PBEsol gives PbAl2Si2O8 (P-3) an average volume per atom of 13.8 Å^3/atom. r²SCAN predicts that Cs2CdSeS (Ima2) has an average volume per atom of 37.2 Å^3/atom. MACE-MPA-0+D3(BJ) (machine-learned potential) gives ordered Cs0.5Na0.5Cl (P4/nmm) an average volume per atom of 33.0 Å^3/atom. OFR2 predicts that HfMnAuRh (F-43m) has an average volume per atom of 16.4 Å^3/atom. r²SCAN gives CoRhSi4 (P4/mmm) an average volume per atom of 13.6 Å^3/atom. PET-OMat-S (machine-learned potential) gives Li2MgHgN2 (R3m) an average volume per atom of 12.1 Å^3/atom. optPBE-vdW predicts that IrPdCuGa (F-43m) (at p = 2.5 GPa) has an average volume per atom of 13.9 Å^3/atom. optPBE-vdW predicts that YCuSe2 (R-3m) has an average volume per atom of 29.6 Å^3/atom.